First-principles data

Q: What does DFT (r2SCAN) give for monoclinic Ti2La2O7?
A: The G-modulus is 69 GPa and the Young's modulus is 179 GPa.

Q: What does DFT (r2SCAN) give for Zr2LiNa3O6 [C2/m, No. 12]?
A: The bulk modulus B is 95 GPa.

Task: estimate the DFT (r2SCAN) result for the PtLaP(0001) surface [P-6m2, No. 187].
Answer: WF 2.00 eV

Task: estimate the r2SCAN+rVV10 result for CuLaSb2 [P4/nmm, No. 129].
Answer: formation energy -0.84 eV per atom

Task: estimate the r2SCAN+rVV10 result for PdO2 [Pnnm].
Answer: average volume per atom 10.3 Å³/atom

Q: What does DFT (r2SCAN) give for La4Si4O5N6 [P2_13, No. 198]?
A: The average volume per atom is 14.5 Å³/atom.

Task: estimate the DFT (r2SCAN) result for Sn2Ni5Co [Amm2, No. 38].
Answer: formation energy -0.06 eV per atom

Task: estimate the DFT (r2SCAN) result for Tc2CrV2Ti [Cmmm, No. 65].
Answer: bulk modulus B 195 GPa

Task: estimate the r2SCAN+rVV10 result for Zn4MgTe5 [I-4, No. 82].
Answer: bulk modulus B 49 GPa

Q: What does DFT (r2SCAN) give for the RhAcSi3(101) surface [Cmcm, No. 63]?
A: The WF is 3.71 eV.

Task: estimate the hybrid DFT (HSE06) result for BeSr2Sb2 [P4_2/mcm, No. 132].
Answer: theoretical band gap 0.41 eV

Q: What does hybrid DFT (HSE06) give for Li3InTe3 [Cmc21]?
A: The theoretical band gap is 2.32 eV.

Q: What does hybrid DFT (HSE06) give for Mg4Cd10SnTe16 [I-42m]?
A: The theoretical band gap is 1.17 eV.

Task: estimate the DFT (r2SCAN) result for the ZrPb2O6(110) surface [P4_2/mnm, No. 136].
Answer: surface energy γ 0.99 J/m2

Q: What does DFT (r2SCAN) give for Ti2Ir2Au2Al [I4/mmm]?
A: The theoretical band gap is 0.00 eV.

Q: What does r2SCAN+rVV10 give for YNaGeS3 [P2_1/m, No. 11]?
A: The formation energy is -1.48 eV per atom.

Q: What does DFT (r2SCAN) give for Al3Zn2Cd2Cu3Te8Se2 [C2, No. 5]?
A: The total magnetic moment per atom is 0.00 μB/atom.

Task: estimate the DFT (r2SCAN) result for TlCdHgNbZr4B8 [P31m, No. 157].
Answer: average volume per atom 13.5 Å³/atom

Q: What does DFT (r2SCAN) give for the Os3Zr3GeP2(10-11) surface [P-62m, No. 189]?
A: The surface energy γ is 2.15 J/m2.

Q: What does DFT (r2SCAN) give for the BaSb2O6(10-12) surface [P-31m, No. 162]?
A: The surface energy γ is 0.88 J/m2.

Q: What does DFT (r2SCAN) give for Fe2CoGa [F-43m]?
A: The volumetric mass density is 8.49 g cm⁻³, the ΔE vs. competing phases is 69 meV per atom, the atomization energy per atom is 4.34 eV per atom and the D(E_F) is 0.69 per eV per atom.

Task: estimate the r2SCAN+U result for the (10-1) surface of Al3UMo4O20 [P-1] (on: anion).
Answer: adsorption energy of atomic hydrogen on a surface anion -2.92 eV

Q: What does DFT-PBEsol give for Sn3In [P-4m2, No. 115]?
A: The formation energy is 0.04 eV per atom.

Task: estimate the DFT (r2SCAN) result for Ga2Ta6Ge9As [C2, No. 5].
Answer: G-modulus 117 GPa and Young's modulus 283 GPa